Q: What does PBEsol+DMFT give for Co5Cu2 (space group C2/m)?
A: The max. long-lived d moment (PM state) is 1.020 Bohr magnetons, the maximum equal-time d-shell moment is 1.655 Bohr magnetons and the quasi-particle mass in units of the bare band mass is 2.612.

Task: estimate the PBEsol+D3(BJ) result for HgCsN₃O₆ (space group R3) (-4.5% biaxial strain in the (0001) plane).
Answer: calculated band gap 1.15 eV